Computed values

Compound  Case  Method  Remark  Isotropic HFCC of ²⁹Si [MHz]  A_dip(²⁹Si) (A∥ = A_iso + 2A_dip) [MHz]
silicon (Si)  Ti interstitial, charge +2, spin 1, about C3v symmetry, nucleus: Si with 4 Si at 2.35 to 2.36 Å, 5.95 Å from the atom with the most spin, mean of 3 alike  DD-PBE0 on HSE06 geometries  the isotropic part lacks core polarization  -4.28  -0.25
β-silicon nitride  Hf atom occupying a Si lattice site, charge -1, spin 1/2, about Cs symmetry, nucleus: Si with 4 N at 1.68 to 1.78 Å, 2.9 Å from the atom with the most spin, mean of 2 alike  DD-PBE0 on HSE06 geometries  the isotropic part lacks core polarization  1.60  -6.45
4H-silicon carbide  P–H complex (P_{C}–H_{i}), 4H polytype, charge +1, spin 1/2, on the hexagonal site of C, about Cs symmetry, nucleus: Si with 3 C at 1.85 Å and 1 P at 2.15 Å, 2.48 Å from the atom with the most spin, mean of 2 alike  DD-PBE0 on HSE06 geometries  this charge is never the stable one; the isotropic part lacks core polarization  -25.4  -2.99
alpha-quartz silica  C interstitial, charge -1, spin 1/2, about C1 symmetry, nucleus: Si with 5 O at 1.64 to 1.84 Å, 3.01 Å from the atom with the most spin  r²SCAN on HSE06 geometries  the isotropic part lacks core polarization  -36.9  -3.24